Computed values

harmonic transition-state theory on r2SCAN+rVV10//rev-vdW-DF2 predicts that the reaction C2* → 2 C* on Si-terminated C49-TiSi2(021) (axes a < c < b) (remark: the same calculation in rev-vdW-DF2 missed its lab check on barriers) has a log10 of the forward rate constant in s⁻¹ at 200 °C of 3.3, a log10 of the forward rate constant in s⁻¹ at 300 °C of 5.1, a log10 of the forward rate constant in s⁻¹ at 400 °C of 6.4 and a log10 of the backward rate constant in site⁻¹ s⁻¹ at 300 °C and unit coverages of -3.9.

HISS gives the point defect Pt_Si in 4H-silicon carbide (on the hexagonal site of Si, net spin 2 μB at charge 0 and 3 μB at charge -1) (remark: the spin is unsure; this method missed its lab check) an E(0/-) - E_VBM of 1.91 eV and an E_CBM - E(0/-) of 1.77 eV.

ωB97M-V//ωB97X-D3(BJ) gives gaseous Ru(C4H6)(CO)2 (name: (butadiene)dicarbonylruthenium) a ΔE_relax (cation, neutral geometry → cation geometry) of -1.11 eV and an E(anion, optimized) − E(anion, neutral geometry) of -0.23 eV.

r2SCAN+rVV10 predicts that MoO2Br2 adsorbed on TiN(111) + 1 ML O (next-layer N sites) + 1/3 ML H (on O) (0.93 nm² cell) (remark: crowded by its periodic images; the adsorbed molecule is an ion) has a d(O_ads–H_surf), shortest of 1.52 Å, a largest relative Mo–Br bond length change (elongation) in the adsorbed molecule of 3 % and a q_Bader of the adsorbed molecule of -0.54 e.